First-principles data

Within r²SCAN, the (010) surface of HgZn4S3Te2 [Cm] (8.1 Å film) is found to have a γ_surf of 0.29 J/m2. Within GGA-PBEsol, the (10-10) face of Mn2Ge [P63/mmc] (film 14.2 angstroms in thickness) is found to have a γ_surf of 2.07 J/m2.